First-principles data

Compound; Space group; Case; Theory; Remark; Result
GaIn2BN4; Cm; -; GW (G0W0@PBE); -; calculated lowest direct bandgap 0.862 eV
NaLaGe2O6; I-42m, no. 121; -; HSE06@PBE; -; calculated VBM–CBM gap 2.77 eV
ZrWMo; Imma, no. 74; (001) in-plane biaxial strain of +1%; DFT (PBEsol); -; "cell length a 5.371 Å; lattice constant b 5.418 Å; c-axis lattice parameter 7.468 Å; crystal density 11.34 g/cm3; average nearest-neighbour interatomic distance 2.814 Å; shortest Mo nearest-neighbour distance 2.669 Å"
HfZr2VS8; Amm2, no. 38; -; r2SCAN+rVV10; doubtful: the average over energy may be far from the value at the Fermi level itself, and can even change the other way; D(E) averaged from about 0.4 eV below to about 0.4 eV above EF 0.115 states/eV per atom
InBN2; P-6m2, no. 187; -; DFT-LDA; -; D(E) averaged from about 0.2 eV below to about 0.2 eV above EF 0.107 states/eV per atom
ordered Hf0.5Zr0.5SiO4; I-4m2, no. 119; -; SevenNet-l3i5 (machine-learned potential); -; average volume per atom 11.2 Å³/atom
AlAg; C2/m, no. 12; -; DFT (PBEsol); -; "crystal density 6.576 g/cm3; average nearest-neighbour interatomic distance 2.611 Å; cell length a 12.79 Å; lattice constant b 4.321 Å; c-axis lattice parameter 7.424 Å; ∠(a, c) of the conventional cell 123.9 deg"
InAl2BN4; Pm; -; HSE06 hybrid DFT; -; calculated lowest direct bandgap 3.413 eV